DFT results

bare W(110), Mo atom (in ClMo; bonded to Cl, and to 4 W of the surface) of the adsorbed product of the step MoCl3* → MoCl2* + Cl* (earlier: MoCl5 dissociates at its bond to Cl, then the fragment gives Cl to the face), coverage 0.88 per nm² by PBEsol ΔSCF on r2SCAN+rVV10 geometries (remark: its lab check passed, but had no case like this; one Cl had left the Mo atom beforehand, which the equation doesn't show; its calibration, in a metal, may not carry over; the product may have lower forms; less sure for a transition metal in a compound) → core-level Mo 3d5/2 binding energy (from the Fermi level, calibrated to one measured line) 227.20 eV
amorphous SiO2 with 4.1 OH per nm², etch step (*O)3Si(OH) + H2O(g) → (*O)2Si(OH)2 + *OH (H2O breaking the Si-O back bond), at a site where one Si atom starts bonded to O at 1.60, O at 1.63, O at 1.64, O at 1.64 Å, 1.45 nm² cell by ωB97M-V//r2SCAN+rVV10 with a CCSD(T) cluster correction (remark: r2SCAN+rVV10 missed its lab check on barriers; a higher saddle may lie on the way; one patch of a glass that a learned potential made; one site of one small amorphous model; the surface is metastable, as it has a lower form) → activation barrier (from the adsorbed state) 1.73 eV, transition-state energy (relative to the separated reactants) 1.16 eV, reverse barrier 2.01 eV
elementary step TiF₄* + AlCl₃* → AlCl₃F* + TiF₃* on the Al-terminated (110) surface of γ-TiAl by harmonic transition-state theory on r2SCAN+rVV10//rev-vdW-DF2 (remark: the same calculation in rev-vdW-DF2 missed its lab check on barriers; the energy of spin polarization is rev-vdW-DF2's; the slab's lower magnetic state isn't used) → log10 of the backward rate constant in s⁻¹ (300 °C, per site at unit coverages) 12.5
gas-phase dissociation Ru(PhEt)(cod) → Ru(cod) + PhEt, PhEt: ethylbenzene, cod: 1,5-cyclooctadiene by PBE0-D3(BJ)//ωB97X-D3(BJ) (remark: not checked against measurements) → bond dissociation energy at 0 K 2.51 eV
the reaction AlH(N(CH3)2)* → Al(N(CH3)2)* + H* on Al/Ir-terminated IrAl(110) by rev-vdW-DF2 (remark: this method missed its lab check; a bond is so stretched that an adsorbate may be little more than its pieces) → activation barrier from the adsorbed reactant 0.14 eV
unsupported (101) nanosheet comprising 6 cationic layers of t-HfO₂ (P42/nmc), Miller indices based on a 3.6 × 3.6 × 5.2 Å unit cell, unpassivated, 1 Ca_Hf + 1 V_O per 45 Å² cell, Ca in the surface cation layer by one-shot HSE06 on r2SCAN+rVV10 orbitals and geometries (remark: not checked against measurements; includes the doped film's leaving its phase) → solution energy (taking up rock-salt CaO and giving off monoclinic HfO2) -2.791 eV per Ca
copper (Cu) (No. 225), equitriaxial tensile stress state by RPBE → hydrostatic tensile stress (at 0.8% mean linear strain) 2.72 GPa, hydrostatic tensile stress (at 2% mean linear strain) 6.24 GPa, hydrostatic tensile stress (at 4% mean linear strain) 10.7 GPa, hydrostatic tensile stress (at 6% mean linear strain) 13.7 GPa, hydrostatic tensile stress (at 8% mean linear strain) 15.7 GPa, hydrostatic tensile stress (at 10% mean linear strain) 16.9 GPa
Si at a Σ3(110) twist GB in bcc Mo, A = 0.84 nm² per solute by r²SCAN (remark: only its sign was checked against measurements) → Rice-Wang change in the work of separation per solute atom (negative if embrittling) (solute at its most stable site on either fracture surface) -1.01 eV, change in the work of separation per area (solute at its most stable site on either fracture surface) -0.19 J/m²
gaseous IF⁻, doublet, anion of: iodine monofluoride by ωB97X-D3(BJ) → Hirshfeld charge on the I atom -0.49 e, Hirshfeld charge on the F atom -0.51 e, Hirshfeld spin population on the I atom 0.69, Hirshfeld spin population on the F atom 0.31
Al₃Lu (No. 221), Al-rich by 0.2 at.% by PBEsol + transition-state theory with r2SCAN vibrations (remark: the same calculation in r2SCAN missed its lab check on diffusion in compounds; a lower path may exist) → Arrhenius activation energy at 300 °C of the net-transport (not tracer) diffusivity of Al 1.80 eV, log10 of the net-transport (not tracer) diffusivity of Al in cm²/s at 100 °C -25.5, log10 of the net-transport (not tracer) diffusivity of Al in cm²/s at 300 °C -16.9, log10 of the net-transport (not tracer) diffusivity of Al in cm²/s at 400 °C -14.6
isolated system of one neutral helium atom and one neutral iodine atom, ΔE = E_pair − ΣE_atom, lowest electronic state identified by scalar-relativistic ωB97M-V (remark: not checked against measurements) → interaction energy (2.4 Å apart) 0.217 eV, interaction energy (2.6 Å apart) 0.097 eV, interaction energy (2.8 Å apart) 0.039 eV, interaction energy (3 Å apart) 0.013 eV
isolated system of one neutral chlorine atom and one neutral cadmium atom, minimum-energy electronic state among those found by scalar-relativistic r2SCAN → highest occupied orbital energy (2.2 Å apart) -5.74 eV
ordinary Si-Si bond close to the interface of SiO₂ with Si₀.₇₅Ge₀.₂₅(001) coherently strained to Si, 1.6 Å into the Si0.75Ge0.25 from interface 1, total charge 0, reaction: Si-Si + H2 → Si-H + H-Si by r²SCAN (remark: one path at one site in one model; the reactants have a lower arrangement; not checked against measurements) → forward barrier 1.54 eV, reaction energy (final less initial state) -0.04 eV
non-crystalline Ta₂O₅, reaction Ta-O + NH3 → Ta-NH2 + H-O of one molecule with one Ta-O bond, attack on Ta bonded to 5 O, cleaving one 1.92 Å bond to O that bridges 2 Ta at 153°, site chosen for low product energy by r2SCAN on r2SCAN+rVV10 geometries (remark: barely checked against measurements; a learned potential made the glass; probably about 0.2 eV too low, to judge by coupled cluster on molecules; the search is unsure in glasses with a metal; the attacked bond doesn't fully break) → transition-state energy (relative to the free gas and the empty glass) 1.22 eV, activation barrier (from the molecule's lowest state beside the bond) 1.71 eV
an isolated pair of neutral Ar and Kr atoms, lowest electronic state found, relative to the separate atoms by scalar-relativistic LDA (remark: the same calculation in r2SCAN missed its lab check on noble gases' repulsion below 80 eV) → interaction energy (3 Å apart) 0.060 eV, interaction energy (3.25 Å apart) -0.015 eV, interaction energy (3.5 Å apart) -0.032 eV
H at an interstitial site in a-InGaZnO₄, site average by HSE06 (relaxed in HSE06) (remark: a learned potential made the glass; not checked against measurements; the RPA puts such levels lower in energy) → transition level below conduction band (+1/-1, counting only the hydride at -1) -0.86 eV